Computed values

ZnPb2SSe2 in I4mm was studied in PET-OMAD-S (machine-learned potential), where its volume equals 24 Å³/atom.

Within PBEsol, Cd3Mg2Se3TeS in Cm is found to have a volume of 28 Å³/atom.